TiRuTe (F-43m)
functional: r2SCAN
electrons per atom (filled shells, Ti 3d): 2.9
band centre from the valence band top (filled shells, Ti 3d): -1.53 eV
electrons per atom (filled shells, Ru 4d): 7.6
band centre from the valence band top (filled shells, Ru 4d): -2.16 eV
electrons per atom (filled shells, Te 5s): 1.6
band centre from the valence band top (filled shells, Te 5s): -12.57 eV

Sc3ZnIn2 (P4/mmm)
functional: r2SCAN
formation energy: -0.50 eV/atom

CaLa5Mg4 (P4/mmm)
functional: r2SCAN
electrons per atom (filled shells, La 5d): 2.7
band centre from the Fermi level (filled shells, La 5d): -1.01 eV
electrons per atom (filled shells, La 4f): 0.1
band centre from the Fermi level (filled shells, La 4f): -0.59 eV

CuPtSbO6 (C2/c)
functional: r2SCAN
mean spins with what they induce (Cu): 0.91 μB